First-principles data

SiMe3Cl adsorbed on hydroxylated tetragonal SrTiO3(001), SrO-ended, with 3.3 OH that bridge two Sr and 3.3 lattice OH per nm² (non-dissociative adsorption, θ = 0.83 nm⁻²) was studied in r2SCAN+rVV10 (remark: the real surface's reconstruction is left out; the surface is metastable, as it has a lower form; at best metastable, as a reacted form is lower in r2SCAN+rVV10), where its net QTAIM charge of the adsorbate equals -0.02 e and its ΔE_vac on adsorption equals -0.30 eV.
Within rev-vdW-DF2, Ru(acac)2(CO)2 adsorbed on Ru(10-15) precovered with 10.6 B per nm² (1.69 nm² cell, acac: acetylacetonate) (remark: the surface itself rearranges; the search may have missed a lower arrangement of the layer) is found to have a net atoms-in-molecules (AIM) charge of the adsorbate of -0.24 e, an adsorption-induced work function change of -0.52 eV and a largest harmonic frequency of the adsorbed species of 3073 cm-1.
Within rev-vdW-DF2, C₂H₂ adsorbed on a silicon-terminated Mo₃Si(110) slab precovered with 11.8 nitrogen atoms per nm² (supercell area of 1.35 nm²) (remark: the surface itself rearranges; the layer rearranges into a higher form than its reference, and a lower one may exist; the layer has a lower arrangement that the search missed; may include a further rebuilding of the surface) is found to have a net atoms-in-molecules (AIM) charge of the adsorbate of -1.05 e, an adsorption-induced work function change of -0.17 eV and a largest harmonic frequency of the adsorbed species of 3042 cm-1.
CHOH adsorbed on Al/Ru-terminated RuAl(110) was studied in rev-vdW-DF2, where its net atoms-in-molecules (AIM) charge of the adsorbate equals -0.70 e, its ΔΦ (after minus before adsorption) at one adsorbate per 1.01 nm² equals -0.35 eV and its largest harmonic frequency of the adsorbed species equals 3497 cm-1.
Ni(acac)2 adsorbed on Ni/Si-terminated NiSi(111) precovered with 3.9 CH3 per nm² (1.54 nm² cell, acac: acetylacetonate) was studied in rev-vdW-DF2, where its net atoms-in-molecules (AIM) charge of the adsorbate equals -1.71 e, its adsorption-induced work function change equals -0.84 eV and its largest harmonic frequency of the adsorbed species equals 3113 cm-1.
Within rev-vdW-DF2, atomic H adsorbed on Ir(211) precovered with 1.6 acac per nm² (1.82 nm² cell, acac: acetylacetonate) (remark: the layer has a lower arrangement that the search missed; the search may have missed a lower arrangement of the layer) is found to have a net atoms-in-molecules (AIM) charge of the adsorbate of -0.17 e, an adsorption-induced work function change of 0.01 eV and a largest harmonic frequency of the adsorbed species of 1388 cm-1.
N adatom on Si-terminated tetragonal WSi₂(112) at an N precoverage of 12.1 nm⁻² (supercell area of 1.24 nm²) was studied in rev-vdW-DF2 (remark: the surface itself rearranges; the layer rearranges into a higher form than its reference, and a lower one may exist; the layer has a lower arrangement that the search missed; may include a further rebuilding of the surface), where its net atoms-in-molecules (AIM) charge of the adsorbate equals -2.00 e, its adsorption-induced work function change equals -0.18 eV and its largest harmonic frequency of the adsorbed species equals 875 cm-1.
SiH3N(CH3)2 adsorbed on Ru/Si-terminated CsCl-type RuSi(110) precovered with 4.1 N(CH3)2 per nm² (0.97 nm² cell) was studied in rev-vdW-DF2 (remark: the surface itself rearranges; the layer rearranges into a higher form than its reference, and a lower one may exist; a pose with a barely broken bond is lower; an adsorbed state may be short-lived), where its net atoms-in-molecules (AIM) charge of the adsorbate equals 0.05 e, its adsorption-induced work function change equals 0.38 eV and its largest harmonic frequency of the adsorbed species equals 2997 cm-1.
Within rev-vdW-DF2, NH₃ adsorbed on the Mo(321) surface precovered with 2.7 × 10^14 CH₂CHCH₂/cm² (supercell area of 1.11 nm²) is found to have a net atoms-in-molecules (AIM) charge of the adsorbate of 0.02 e, an adsorption-induced work function change of -0.16 eV and a largest harmonic frequency of the adsorbed species of 3426 cm-1.
Within r2SCAN+rVV10, CoCp(CO)2 adsorbed on GaN(0001), with OH on three in four of the top Ga atoms and H2O on the rest (non-dissociative adsorption, θ = 0.95 nm⁻²) (remark: the slab has an unscreened polarization field; the surface is metastable, as it has a lower form) is found to have a net QTAIM charge of the adsorbate of 0.02 e and a ΔE_vac on adsorption of -0.47 eV.
CH₃C(C)(CH₃)NH₂(ads) on W(110) was studied in rev-vdW-DF2, where its net atoms-in-molecules (AIM) charge of the adsorbate equals -0.94 e, its ΔΦ (after minus before adsorption) at one adsorbate per 1.14 nm² equals -0.94 eV and its largest harmonic frequency of the adsorbed species equals 3430 cm-1.
SiBr4 adsorbed on bare monoclinic ZrO2(-111) (coverage 0.75 per nm², intact) was studied in r2SCAN+rVV10 (remark: at best metastable, as a reacted form is lower in r2SCAN+rVV10), where its net QTAIM charge of the adsorbate equals 0.04 e and its ΔE_vac on adsorption equals -0.39 eV.
Within rev-vdW-DF2, fluorine adatom on Si-terminated IrSi(011) (lattice axes b < a < c) bearing 5.1 preadsorbed Cl atoms per square nanometre (supercell area of 1.57 nm²) is found to have a net atoms-in-molecules (AIM) charge of the adsorbate of -0.85 e, an adsorption-induced work function change of 0.06 eV and a largest harmonic frequency of the adsorbed species of 645 cm-1.
Within r2SCAN+rVV10, Sn(NMe2)4 adsorbed on bare rutile TiO2(110) (non-dissociative adsorption, θ = 0.87 nm⁻²) (remark: at best metastable, as a reacted form is lower in r2SCAN+rVV10) is found to have a net QTAIM charge of the adsorbate of 0.24 e and a ΔE_vac on adsorption of -1.37 eV.
Within rev-vdW-DF2, Al(N(CH3)2)(EtCp) adsorbed on Al-terminated NiAl(100) (remark: an adsorbate's ring lies on the surface, and has nearly left its metal) is found to have a net atoms-in-molecules (AIM) charge of the adsorbate of -3.10 e, a ΔΦ (after minus before adsorption) at one adsorbate per 1.49 nm² of -0.40 eV and a largest harmonic frequency of the adsorbed species of 3030 cm-1.
CoH(PF₃)₄ adsorbed on a silicon-terminated CoSi₂(111) slab precovered with 4.7 iodine atoms per nm² (supercell area of 1.49 nm²) was studied in rev-vdW-DF2, where its net atoms-in-molecules (AIM) charge of the adsorbate equals -0.10 e, its adsorption-induced work function change equals 0.08 eV and its largest harmonic frequency of the adsorbed species equals 1952 cm-1.
Zr(CH3)CpCl2 adsorbed on Al-terminated D023-ZrAl3(110) was studied in rev-vdW-DF2, where its net atoms-in-molecules (AIM) charge of the adsorbate equals -1.13 e, its ΔΦ (after minus before adsorption) at one adsorbate per 1.47 nm² equals -0.35 eV and its largest harmonic frequency of the adsorbed species equals 3169 cm-1.
CF4 adsorbed on bare AlN(10-10) (coverage 1.08 per nm², intact) was studied in r2SCAN+rVV10, where its net QTAIM charge of the adsorbate equals -0.05 e and its ΔE_vac on adsorption equals -0.50 eV.
Within rev-vdW-DF2, Ni(EtCp) adsorbed on Al-terminated Ni2Al3(10-11) is found to have a net atoms-in-molecules (AIM) charge of the adsorbate of -1.81 e, a ΔΦ (after minus before adsorption) at one adsorbate per 1.21 nm² of -0.39 eV and a largest harmonic frequency of the adsorbed species of 3142 cm-1.
Al(CH₃)I adsorbed on the Al/Cu-terminated (001) surface of η2-CuAl, indexed with b < c < a was studied in rev-vdW-DF2, where its net atoms-in-molecules (AIM) charge of the adsorbate equals -0.01 e, its ΔΦ (after minus before adsorption) at one adsorbate per 1.23 nm² equals 0.20 eV and its largest harmonic frequency of the adsorbed species equals 3012 cm-1.
Within r2SCAN+rVV10, GeH₄ adsorbed on fluorinated rutile SnO₂(110) with 4.7 terminal and 4.7 bridging F per nm² (non-dissociative adsorption, θ = 0.78 nm⁻²) (remark: at best metastable, as a reacted form is lower in r2SCAN+rVV10) is found to have a net QTAIM charge of the adsorbate of 0.04 e and a ΔE_vac on adsorption of -0.12 eV.